Calculations on monoclinic indium gallium aluminum phosphide In2GaAlP4 in Cm (-3.6% biaxial strain in the (100) plane) with r²SCAN+D4 (remark: without LO-TO splitting) yield a top optical phonon of 447 cm-1.